Simulation summary

Q: What does harmonic transition-state theory on optB88-vdW//rev-vdW-DF2 give for MoOI4(ads) → MoI4(ads) + O(ads) on Si-terminated Mo3Si(110) (remark: the same calculation in rev-vdW-DF2 missed its lab check on barriers)?
A: The decadic logarithm of the forward rate coefficient in s⁻¹ at 200 °C is 8.2, the decadic logarithm of the forward rate coefficient in s⁻¹ at 300 °C is 9.0, the decadic logarithm of the forward rate coefficient in s⁻¹ at 400 °C is 9.6, the log10 of the reverse rate constant in s⁻¹ at 300 °C, per site at unit coverages is 5.5 and the log10 of the reaction probability per incident gas molecule at 300 °C is 0.0.

Task: estimate the r²SCAN result for Li on Ga's site next to Sn on Ga's site in wurtzite GaN (space group P63mc) (charge 0, C1 symmetry, local vibrational mode: the 3rd highest of 5, in a phonon gap).
Answer: mode kinetic energy fraction on the defect Li 0.30, fraction of the mode's kinetic energy on one N atom 1.97 Å from the defect Li atom 0.16, fraction of the mode's kinetic energy on one N atom 1.98 Å from the defect Li atom 0.14, fraction of the mode's kinetic energy on one N atom 2.19 Å from the defect Li atom 0.11 and angle between the c axis and the displacement of the defect Li atom 84 deg

Q: What does RPBE//r2SCAN+rVV10 give for the reaction Si* + CF3COOH(g) → Si(CF3COO)* + H* (on O) at a top Si atom (originally bonded to 4 O) on a-SiO2 carrying 1.4 free OH nm⁻² (surface area of 1.45 nm² per cell) (remark: not checked against measurements; one patch of a glass that a learned potential made; the site is in a strained three-membered ring; the surface is metastable, as it has a lower form)?
A: The reaction energy ΔE for taking up the ligand is -0.46 eV.

Task: estimate the HSE06 ΔSCF on r2SCAN+rVV10 geometries result for a C atom (in C2H6In; bonded to 3 H and In; one of 2 alike) of the adsorbed product of the step O-H* + InMe3 → O-InMe2* + CH4 on hydroxylated (001) surface of anatase TiO2 with 4.7 terminal OH groups per nm² (coverage 0.78 × 10¹⁴ cm⁻²) (remark: its lab check passed, but had no case like this; the real surface's full reconstruction is left out; the product may have lower forms).
Answer: C 1s core-level binding energy (CLBE, from the surface's pre-adsorption vacuum level, aligned to one measured peak) 288.90 eV

Q: What does rev-vdW-DF2//r2SCAN+rVV10 give for the reaction SiMe3(NHSiMe3) → C6H18NSi2* + H* (by C-H scission; SiMe3(NHSiMe3) = hexamethyldisilazane) on bare W(110) (1.13 nm² cell) (remark: r2SCAN+rVV10 missed its lab check on barriers)?
A: The activation barrier from the adsorbed state is 0.29 eV and the apparent barrier (transition state vs. separated reactants) is -0.45 eV.

Task: estimate the harmonic transition-state theory on RPBE//rev-vdW-DF2 result for *CH3OH → *CH3 + *OH on the Al-terminated (100) facet of RuAl (remark: a structure isn't fully relaxed).
Answer: decadic logarithm of the forward rate coefficient in s⁻¹ at 200 °C 6.7, decadic logarithm of the forward rate coefficient in s⁻¹ at 300 °C 8.1, decadic logarithm of the forward rate coefficient in s⁻¹ at 400 °C 9.1, log10 of the reverse rate constant in s⁻¹ at 300 °C, per site at unit coverages -8.1 and log10 of the reaction probability per incident gas molecule at 300 °C -5.9

Q: What does LC-ωPBE-D3(BJ)/SMD//B3LYP-D4 give for Si-N cleavage in SiH(NH2)2-NHSiH3 (cluster model of H-rich nitride or polysilazane, water as reactant and solvent, assisted by H3PO4) (3 additional explicit water molecules, 1 M etchant, associative mechanism) (remark: this method missed its lab check; no saddle was found, so a constrained structure stands in for it)?
A: The Gibbs energy of the eighth transition state relative to the separated reactants (Si-N breaks, 25 °C) is -28.6 kJ/mol.

Q: What does r2SCAN+rVV10 give for Hf0.5Zr0.5O2:Sr (Pca2₁, 3.12% cation-site substitution, 1.56% of O sites vacant for charge balance) ((111) film, +1% epitaxial strain, one Zr16Hf15SrO63 SQS supercell) (remark: not checked against measurements)?
A: The unit-cell edge length a is 5.283 angstrom, the b lattice parameter is 5.068 angstrom and the lattice constant c is 5.103 angstrom.

Q: What does r²SCAN give for Si3Ge (P-4m2) with C on 3.12% of the Ge sites (3.8×10²⁰ cm⁻³) (ordered alloy, periodic array of neutral dopants, at the undoped r2SCAN lattice, no spin-orbit coupling) (remark: not checked against measurements)?
A: The electron–dopant scattering potential (rms matrix element × cell volume) for states 0.57 Å⁻¹ apart and 0.21 eV from the band edge is 22 eV Å³.

Task: estimate the HSE06 on r2SCAN+rVV10 geometries result for monoclinic (P21/c) ZrO2 with Mg on 3.12% of the cation sites and compensating vacancies on 1.56% of the O sites (clamped to the polar phase's (111) plane at +2% biaxial strain, in its own lowest orientation, one quasi-random Zr31MgO63 cell) (remark: not checked against measurements).
Answer: HOMO offset relative to the polar Pca2_1 film, with levels aligned at the anions -0.18 eV and conduction band minimum relative to that of the polar Pca21 film (aligned at the anions) -0.17 eV

Q: What does ωB97M-V/SMD//B3LYP-D4 with no outer waters give for [Pd(OH)6]²⁻(aq) (geometry: octahedral, multiplicity: 1)?
A: The Pd partial atomic charge (IAO) is 1.65 e, the ⟨q_IAO⟩ of the OH ligands is -0.61 e and the most positive H atomic charge (IAO) is 0.369 e.

Q: What does PBE0-D3(BJ)//ωB97X-D3(BJ) give for the gas-phase dissociation SbHCl2 → SbCl2 + H (remark: not checked against measurements)?
A: The 0 K bond dissociation energy is 2.50 eV.

Q: What does r²SCAN give for an O atom (bonded to 2 In and 1 Ga at 1.83 to 2.17 Å) in a-InGaO (In:Ga = 3:1) (no defects, quench #1) (remark: such values missed their lab check; a learned potential made the glass)?
A: The C_Q(¹⁷O) is 5.03 MHz and the asymmetry parameter η of the electric field gradient tensor is 0.60.

Q: What does HSE give for an interstitial H2 molecule in amorphous In-Ga-Zn oxide (In:Ga:Zn = 1:2:1) (remark: a learned potential made the glass; not checked against measurements)?
A: The SD of min. single-hop barrier over void-adjacent sites (H2 → metal-bound H + OH, charge 0) is 0.22 eV and the H2 migration barrier standard deviation (lowest single hop per site, over sites next to voids, defect charge 0) is 0.45 eV.

Q: What does DD-r2SCAN give for the H_i–C_O complex in ferroelectric orthorhombic HfO2 (most favourable atomic arrangement for each defect charge) (remark: not checked against measurements)?
A: The Ω_rel for q = -1 with EF at the valence-band maximum is 7.4 Å3, the relaxation volume for q = -1, EF at the CBM is 5.6 Å3, the biaxial strain coefficient of the formation energy ((001) plane, tensile strain positive) in charge state -1, Fermi energy at the valence-band maximum is -116 meV/% and the dE^f/dε under [100] uniaxial tension, charge state -1, EF = EV is -28 meV/%.

Task: estimate the r2SCAN+rVV10 result for BH3 adsorbed on hydroxylated α-Al2O3(0001), with 15.3 bridging OH per nm² (coverage 0.73 per nm², intact) (remark: not checked against measurements; counts from the monomer, though the vapour can be largely dimers).
Answer: adsorption energy, defined as E(adsorbate/surface) − E(surface) − E(free adsorbate) -1.70 eV

Q: What does r2SCAN molecular dynamics give for the recoil ejection of Si(NH2) from the surface of β-Si3N4(0001) surface with 6.0 NH2/nm² and 6.0 NH/nm² (COM kick to Si(NH2) along the outward normal, E_recoil = 22.62 eV, 3 Si-N bonds to slab, group's Si at depth 2.27 Å from topmost atom, A_cell = 1.50 nm², T = 0 K, one run)?
A: The local moment μ(Si(NH2)) (within atomic spheres, t = 5.4 fs) is 0.00 μB, the local moment μ(Si(NH2)) (within atomic spheres, t = 10.84 fs) is 0.00 μB, the local moment μ(Si(NH2)) (within atomic spheres, t = 17.65 fs) is 0.00 μB, the local moment μ(Si(NH2)) (within atomic spheres, t = 25.56 fs) is 0.32 μB, the local moment μ(Si(NH2)) (within atomic spheres, t = 35.01 fs) is 0.14 μB and the local moment μ(Si(NH2)) (within atomic spheres, t = 45.03 fs) is 0.01 μB.

Q: What does GGA-PBEsol give for W impurity at the Σ5 (210)[001] symmetric tilt grain boundary in face-centered cubic Cu (Γ = 1/0.86 atoms/nm²) (remark: only its sign in r2SCAN was checked against measurements)?
A: The Rice-Wang ΔW_sep per solute, most favorable free-surface site on either side of the fracture (< 0 embrittling) is -0.10 eV.

Q: What does r2SCAN+rVV10//rev-vdW-DF2 give for cyclo[CH2CH2CHCHCH]* on Rh(211) (remark: the same calculation in rev-vdW-DF2 missed its lab check; the slab's lower magnetic state isn't used)?
A: The formation energy relative to CH4(g) and H2(g) is 3.48 eV.

Task: estimate the a collision-limit estimate on PBE0-D3(BJ) result for the gas-phase reaction [Cu(NEt2)]2 → 2 Cu(NEt2) (remark: not checked against measurements).
Answer: log₁₀ of the upper-bound high-pressure-limit rate coefficient in s⁻¹ at 200 °C -6.9, log₁₀ of the upper-bound high-pressure-limit rate coefficient in s⁻¹ at 300 °C -2.2 and log₁₀ of the upper-bound high-pressure-limit rate coefficient in s⁻¹ at 400 °C 1.0

Task: estimate the LDA result for rutile TiO2 codoped with 1 Pb_Ti and 2 F_O per 8 f.u. (Imm2 symmetry, lowest in energy of the configurations tested, relaxed at zero stress, axes as in ideal rutile (a ≤ b)) (remark: the same calculation in r2SCAN+rVV10 missed its lab check; undoped rutile TiO2 comes out much too soft).
Answer: polar soft-mode frequency ωSM along a 211 cm-1, ω_soft (E ∥ b) 211 cm-1, soft-mode frequency (E ∥ c) 233 cm-1, fractional soft-mode contribution to ε_ion along a 0.26, ratio of the soft-mode dielectric strength to the ionic permittivity along b 0.26 and fractional soft-mode contribution to ε_ion along c 0.22

Task: estimate the scalar-relativistic LDA result for an isolated neutral Zr–Lu atom pair (lowest-lying state found, central collision (b = 0), energy in the centre-of-mass frame) (remark: not checked against measurements).
Answer: r_min(E = 1 eV) 1.856 angstrom, r_min(E = 3 eV) 1.773 angstrom, r_min(E = 10 eV) 1.616 angstrom, r_min(E = 30 eV) 1.412 angstrom, r_min(E = 100 eV) 1.156 angstrom and r_min(E = 300 eV) 0.927 angstrom

Task: estimate the LDA result for wurtzite-type Al0.75Sc0.25N containing O at 6.25% of anion sites and charge-balancing cation vacancies at 2.08% of cation sites ((0001) film, -2% epitaxial strain, one Al35Sc12N45O3 SQS supercell) (remark: not checked against measurements).
Answer: κ⊥ (static, perpendicular to c, fixed strain) 9.01 and static relative permittivity εr along c at constant strain 11.28

Task: estimate the r2SCAN ΔSCF result for an O atom (neighbours In at 2.06 Å (which has 5 O), In at 2.06 Å (6 O), In at 2.14 Å (5 O), In at 2.64 Å (6 O)) in low-density amorphous InGaZnO4 (5.24 g/cm³) (no defects, quench #3) (remark: not checked against measurements; a learned potential made the glass).
Answer: XPS chemical shift ΔEb of the O 1s level relative to its mean in the defect-free film -0.37 eV